Calculated properties

RuNi3Al4 (P4/mmm) was studied in MACE-MPA-0 (machine-learned potential), where its energy of formation equals -0.68 eV per atom. Mg₂InSbO₆ (R3) was studied in PBEsol+D3(BJ), where its energy of formation equals -2.12 eV per atom. Within r2SCAN meta-GGA, Ti4Co (Ibam) is found to have an energy of formation of -0.07 eV per atom. Sn₂HgSeTe₂ (Imm2) was studied in PET-MAD-S 1.6 (machine-learned potential), where its energy of formation equals -0.24 eV per atom. Within r²SCAN+SOC, NaCu₃ZrSe₂S₂ (Cmm2) is found to have an energy of formation of -0.87 eV per atom. PbHgTe2 (C2/m) was studied in DFT (PBEsol), where its energy of formation equals -0.18 eV per atom. Within MACE-MPA-0 (machine-learned potential), SrTiNiAs₂ (I-4m2) is found to have an energy of formation of -0.88 eV per atom. C12H10S2 (P21/c) was studied in r²SCAN+D4, where its energy of formation equals 0.12 eV per atom. NbCoNi2Al4 (P4/mmm) was studied in r2SCAN meta-GGA, where its energy of formation equals -0.48 eV per atom. WRuNi₂ (I4/mmm) was studied in RPA@r²SCAN, where its energy of formation equals 0.04 eV per atom. Within HSE06 hybrid DFT, CoPt₄Cu₃ (I4/mmm) (remark: doubtful: it includes the strain energy of another functional's geometry) is found to have an energy of formation of -0.25 eV per atom. Within PET-OMat-S (machine-learned potential), Ni₄AgSn₂Sb (I4/mmm) is found to have an energy of formation of 0.17 eV per atom. TiNb₆Ga (Amm2) was studied in WC (remark: doubtful: it includes the strain energy of another functional's geometry), where its energy of formation equals -0.09 eV per atom. Within PET-MAD-S 1.6 (machine-learned potential), Au₂CdSiSe₄ (I-42m) is found to have an energy of formation of -0.27 eV per atom. ScPdGa (Pnma) was studied in SCAN+rVV10, where its energy of formation equals -1.00 eV per atom. LuZn₄ (I4/mmm) was studied in r2SCAN meta-GGA, where its energy of formation equals -0.23 eV per atom. Within r²SCAN+rVV10, Mo₂PtSe₆ (C2/m) is found to have an energy of formation of -0.54 eV per atom. Hg₂Cd₅S₇ (I-4m2) was studied in r2SCAN meta-GGA, where its energy of formation equals -0.65 eV per atom. Within r²SCAN+rVV10, AuAlO2 (I-42d) is found to have an energy of formation of -1.82 eV per atom. Within LAK, BaTa4O6 (P4/mmm) (remark: doubtful: it includes the strain energy of another functional's geometry) is found to have an energy of formation of -2.68 eV per atom. UAg2Si2 (I4/mmm) was studied in HSE06 hybrid DFT, where its energy of formation equals -0.35 eV per atom. Within vdW-DF2, CaPdSnGe (R3m) is found to have an energy of formation of -0.45 eV per atom. TiMoReSe6 (Cm) was studied in rev-vdW-DF2, where its energy of formation equals -0.69 eV per atom. Within DFT (PBEsol), SnGe3Te4 (Pmmm) is found to have an energy of formation of -0.13 eV per atom.